DFT results

[transition-state theory on optB88-vdW//r2SCAN+rVV10 (no better than guessing on published processes)] bare Mo(110) vs. a-Al2O3 (7.2 OH/nm²), initial uptake of trimethylindium with no inhibitor, precursor pressure of 10 Pa (remark: r2SCAN+rVV10 missed its lab check on sticking probabilities; first steps on ideal surfaces, not a film's selectivity; one patch of a glass that a learned potential made; the slab has a lower form; this approach missed its lab check on selectivity; uptake on Mo(110) may be too high): log10 of the uptake rate ratio of Mo(110) to Al2O3 at 150 °C = 0.0, log10 of the uptake rate ratio of Mo(110) to Al2O3 at 250 °C = 0.0, log10 of the uptake rate ratio of Mo(110) to Al2O3 at 350 °C = 0.0